First-principles data

FeCoPt (space group P63/mmc) | r2SCAN | interband ε2 (0.5 eV) 5.5 | interband ε2 (0.75 eV) 24 | interband ε2 (1 eV) 19 | interband ε2 (1.25 eV) 33 | interband ε2 (1.5 eV) 39 | interband ε2 (2 eV) 36
Ta4CrMn3 (space group P4/mmm) | r2SCAN | interband ε2 (3 eV) 28 | interband ε2 (5 eV) 15
SrMg₉Zn₃ (space group C2/m, no. 12) | r2SCAN | interband ε2 (0.5 eV) 140 | interband ε2 (0.75 eV) 76 | interband ε2 (1 eV) 57 | interband ε2 (1.25 eV) 45 | interband ε2 (1.5 eV) 32 | interband ε2 (2 eV) 17
CaPtCu (space group Imma, no. 74) | r2SCAN | interband ε2 (3 eV) 11 | interband ε2 (5 eV) 5.1
Tc₂N (space group P6₃/mmc, no. 194) | r2SCAN | interband ε2 (0.5 eV) 34 | interband ε2 (0.75 eV) 32 | interband ε2 (1 eV) 37 | interband ε2 (1.25 eV) 32 | interband ε2 (1.5 eV) 26 | interband ε2 (2 eV) 26
SrCo₃Ga₂ (space group P6/mmm, no. 191) | r2SCAN | interband ε2 (3 eV) 10 | interband ε2 (5 eV) 6.4
La₃AgZn₈ (space group R3m, no. 160) | r2SCAN | interband ε2 (0.5 eV) 121 | interband ε2 (0.75 eV) 82 | interband ε2 (1 eV) 61 | interband ε2 (1.25 eV) 40 | interband ε2 (1.5 eV) 36 | interband ε2 (2 eV) 23
BaPdAg₂In₄ (space group R3̄m, no. 166) | r2SCAN | interband ε2 (0.5 eV) 54 | interband ε2 (0.75 eV) 36 | interband ε2 (1 eV) 25 | interband ε2 (1.25 eV) 17 | interband ε2 (1.5 eV) 16 | interband ε2 (2 eV) 21